formula & symmetry & system & theory & density of states within about 0.4 eV of the Fermi level [states/eV per atom] \\
\hline
Ba4Pd3 & I-43d, cubic & point defect Li(Pd), 1 out of 12 & optPBE-vdW & 0.582 \\